According to PBE+U, Bi2FeNiO6 [R3, no. 146] has a lattice constant a of 5.577 Å and a lattice constant c of 14.25 Å.
According to GGA-PBE, PtNiGeSi [P2_1/m, no. 11] (-1.5% (100) biaxial strain) has a computed band gap of 0.0 eV.